First-principles data

crystal  space group  system  method  electronic DOS in a window of about ±0.2 eV centered on the Fermi energy [states/eV per atom]
NaAlSi  P4/nmm  +1.5% uniaxial strain along [001]  DFT (PBEsol)  0.146